First-principles data

According to r²SCAN, L12 CrNi3 (Pm-3m) has a density of 8.626 g/cm³, a mean distance to the nearest neighbour of 2.495 Å, a lattice constant a of 3.528 Å and a mean distance from the Ni site to its 12 nearest neighbours of 2.495 Å.
According to vdW-DF-cx, Zn3Al (Cmmm) has a volume of 15 Å³/atom.
According to HSE06, ZrTaAlC (P-3m1) (remark: doubtful: it includes the strain energy of another functional's geometry) has an energy relative to the P63mc structure of 39.48 meV/atom.
According to PET-OMAD-S+D3(BJ) (machine-learned potential), alpha-AgGaO₂ (+1.5% shear, axes [112̄0] and [0001]) has an energy relative to the unstrained cell of 0.093 meV/atom and a shear stress of 0.167 GPa.
According to PBEsol+D3, ordered Mg₀.₂Hg₀.₈S₀.₂Te₀.₈ (Imm2, #44) (-1% uniaxial strain parallel to [001]) has a volume of 31 Å³/atom.
At the optB86b-vdW level, RuPt₃Cu₂Al₆ (I4mm, #107) (remark: doubtful: it includes the strain energy of another functional's geometry) shows a formation energy of -0.7 eV/atom.
At the PET-OMAD-S (machine-learned potential) level, ZrV₃C₂N₂ (Pmmm, #47) shows a shear modulus (Hill average) of 144.5 GPa, a Young's modulus (Hill average) of 368.9 GPa, a Poisson's ratio (Hill average) of 0.277, a longitudinal speed of sound in a polycrystal of 8.514 km/s, a transverse speed of sound in a polycrystal of 4.732 km/s and an elastic Debye temperature of 740.2 K.
At the HSE06 level, Ca₂AuO₂Br (R3̄m, #166) shows an electron effective mass of 0.53 m_e.
According to PET-OMAD-S (machine-learned potential), MnP-type WP (Pnma, #62) (+4.5% (001) biaxial strain, out-of-plane dimension fixed) (remark: without LO-TO splitting) has a highest zone-center phonon of 370 cm-1.
At the PBEsol level, AlB₃P₂As₂ (P3m1, #156) (+2% (0001) biaxial strain, out-of-plane dimension fixed) (remark: without LO-TO splitting) shows a highest zone-center phonon of 719 cm-1.
According to LDA, Ta₂TiMoP₄ (P3m1, #156) has a formation energy of -1.0 eV/atom.
At the PBEsol level, TiMnRu₂ (P4/mmm, #123) shows a density of states within about 0.2 eV of the Fermi level of 0.537 states/eV per atom, a mean Fermi velocity of 4.290 10⁵ m/s, a spin polarisation near the Fermi level of 54.64 %, a shear modulus (Hill average) of 118.0 GPa, a Young's modulus (Hill average) of 303.3 GPa and an elastic constant C11 of 404.0 GPa.
According to SG4, BeZnS₂ (Pmn2₁, #31) has a volume of 16 Å³/atom.
At the r2SCAN+SOC level, HfPt6Si4 (P-6m2) shows a calculated band gap of 0.0 eV.
According to PET-OMat-S (machine-learned potential), Sc₆SiGe₂Se₃ (C2/m, #12) has a formation energy of -1.2 eV/atom.
At the HSE06@PBE level, rock-salt SrO (Fm3̄m, #225) (12 GPa) shows a calculated smallest direct gap of 4.947 eV. Experimentally, SrO (NaCl structure, Fm-3m) at ambient pressure has a smallest direct gap of 5.79 eV (2 K, at X).